compound	symmetry	system	theory	remark	volume [Å³ per atom]
Sc2TeSe	R3m	R3m order with 40% unlike pairs	DFT (PBEsol)	-	21.8
intermetallic Fe5Al3	Cmmm, No. 65	+1.5% uniaxial strain along [001]	BEEF-vdW	doubtful	11.9
LaCe2SnO (lanthanum cerium tin oxide)	P4/mmm, No. 123	-	SevenNet-0 (machine-learned potential)	-	24.4
intermetallic Ti5Pt3	P-4m2, No. 115	-	PET-MAD-S 1.6 (machine-learned potential)	-	15.6